Computed values

Task: estimate the r2SCAN on HSE06 geometries result for a boron–boron defect pair (B_Si–B_Si) in quartz (silicon(IV) oxide) [P3221] (charge -1, spin 1/2, about C1 symmetry, nucleus: O with 1 B at 1.43 Å and 1 Si at 1.59 Å, 2.4 Å from the atom with the most spin).
Answer: quadrupole coupling eQVzz/h of ¹⁷O -6.06 MHz and net spin on the atom (in its Voronoi cell) 0.041 electrons

Task: estimate the DD-PBE0 on HSE06 geometries result for a gallium–oxygen divacancy (V_Ga–V_O) in monoclinic InGaZnO4 (indium gallium zinc oxide) [P2/m] (Ga and Zn ordered in rows, charge 0, spin 1/2, on the O site with 2 Ga and 2 Zn at a mean 1.99 Å, about C1 symmetry, nucleus: O with 2 Ga at 1.88 to 2.17 Å and 2 Zn at 1.99 to 2.00 Å, 2.55 Å from the atom with the most spin) (remark: the sign means little, as η is near 1).
Answer: quadrupole coupling eQVzz/h of ¹⁷O -2.75 MHz

Q: What does r2SCAN on HSE06 geometries give for Ag on Zn's site in wurtzite ZnO [P63mc] (charge 0, spin 1/2, about C3v symmetry, nucleus: O with 4 Zn at 1.98 to 2.00 Å, 3.17 Å from the atom with the most spin)?
A: The quadrupole coupling eQVzz/h of ¹⁷O is 0.15 MHz and the net spin on the atom (in its Voronoi cell) is 0.004 electrons.

Task: estimate the r2SCAN on HSE06 geometries result for Sn on Hf's site next to a vacancy of O in monoclinic HfO2 [P21/c] (charge +1, spin 1/2, on the O site with 3 Hf at a mean 2.08 Å, about C1 symmetry, nucleus: O with 2 Hf at 2.04 to 2.12 Å and 1 Sn at 2.07 Å, 2.07 Å from the atom with the most spin) (remark: this charge is never the stable one).
Answer: quadrupole coupling eQVzz/h of ¹⁷O -3.48 MHz and net spin on the atom (in its Voronoi cell) 0.092 electrons

Q: What does hybrid DFT (HSE06) give for a vacancy of O next to interstitial H in monoclinic ZrO2 [P21/c] (charge -2, spin 1/2, on the O site with 4 Zr at a mean 2.21 Å, about C1 symmetry, nucleus: O with 4 Zr at 2.10 to 2.31 Å and 1 H at 2.27 Å, 4.05 Å from the atom with the most spin) (remark: the sign means little, as η is near 1)?
A: The quadrupole coupling eQVzz/h of ¹⁷O is -0.79 MHz and the field-gradient asymmetry η is 0.91.

Task: estimate the r2SCAN on HSE06 geometries result for a titanium monovacancy (V_Ti) in rutile (titanium(IV) oxide) (charge 0, spin 1, about C1 symmetry, nucleus: O with 2 Ti at 1.80 Å, 2.49 Å from the atom with the most spin) (remark: the state is in doubt).
Answer: quadrupole coupling eQVzz/h of ¹⁷O -0.90 MHz and net spin on the atom (in its Voronoi cell) 0.017 electrons

Q: What does r2SCAN on HSE06 geometries give for an oxygen monovacancy (V_O) in sinoite (disilicon dinitride oxide) (charge +1, spin 1/2, about Cs symmetry, nucleus: O with 2 Si at 1.62 to 1.63 Å, 3.68 Å from the atom with the most spin, mean of 2 alike) (remark: this charge is never the stable one)?
A: The quadrupole coupling eQVzz/h of ¹⁷O is -5.15 MHz and the net spin on the atom (in its Voronoi cell) is 0.003 electrons.

Q: What does r2SCAN on HSE06 geometries give for a silicon–oxygen defect pair (Si_Ga–O_i) in beta-gallium sesquioxide (charge 0, spin 1/2, on the Ga site with 4 O at a mean 1.84 Å, about C1 symmetry, nucleus: O with 1 Si at 1.76 Å, 2 Ga at 1.92 to 2.02 Å and 1 O at 2.01 Å, 2.01 Å from the atom with the most spin) (remark: this charge is never the stable one; the sign means little, as η is near 1)?
A: The quadrupole coupling eQVzz/h of ¹⁷O is -2.15 MHz.

Q: What does r2SCAN on HSE06 geometries give for an oxygen interstitial (O_i) in C-type yttrium sesquioxide (charge -1, spin 1/2, about C1 symmetry, nucleus: O with 4 Y at 2.23 to 2.30 Å, 2.71 Å from the atom with the most spin) (remark: this charge is never the stable one)?
A: The quadrupole coupling eQVzz/h of ¹⁷O is -0.90 MHz and the net spin on the atom (in its Voronoi cell) is 0.054 electrons.

Q: What does r2SCAN on HSE06 geometries give for an indium monovacancy (V_In) in c-diindium trioxide (charge +2, spin 3/2, on the In site with 6 O at a mean 2.19 Å, about C2 symmetry, nucleus: O with 3 In at 2.17 to 2.27 Å, with the most spin, mean of 2 alike) (remark: a lower, rearranged state exists; the state is in doubt; the ground state is unsure)?
A: The quadrupole coupling eQVzz/h of ¹⁷O is -12.3 MHz and the net spin on the atom (in its Voronoi cell) is 0.796 electrons.

Task: estimate the r2SCAN on HSE06 geometries result for substitutional lanthanum on the zirconium site (La_Zr) in monoclinic HfZrO4 (hafnium zirconate) [Pc] (polar orthorhombic phase, Hf and Zr in alternate (001) planes, charge 0, spin 1/2, about C1 symmetry, nucleus: O with 1 O at 2.08 Å, 2 Hf at 2.19 to 2.34 Å and 2 Zr at 2.21 to 2.27 Å, 2.08 Å from the atom with the most spin) (remark: a lower, rearranged state exists).
Answer: quadrupole coupling eQVzz/h of ¹⁷O -5.96 MHz and net spin on the atom (in its Voronoi cell) 0.382 electrons

Q: What does r2SCAN on HSE06 geometries give for a vacancy of Al in alpha-Al2O3 [R-3c] (charge +2, spin 3/2, about C1 symmetry, nucleus: O with 4 Al at 1.86 to 2.06 Å, 2.29 Å from the atom with the most spin) (remark: a lower, rearranged state exists; the state is in doubt)?
A: The quadrupole coupling eQVzz/h of ¹⁷O is 3.36 MHz and the net spin on the atom (in its Voronoi cell) is 0.154 electrons.

Q: What does r2SCAN on HSE06 geometries give for substitutional phosphorus on the silicon site (P_Si) in tetragonal HfSiO4 (hafnium(IV) silicate) [I41/amd] (charge 0, spin 1/2, about C2 symmetry, nucleus: O with 1 P at 1.60 Å and 2 Hf at 2.22 to 2.30 Å, 1.6 Å from the atom with the most spin, mean of 2 alike) (remark: this charge is never the stable one)?
A: The quadrupole coupling eQVzz/h of ¹⁷O is -5.79 MHz and the net spin on the atom (in its Voronoi cell) is 0.023 electrons.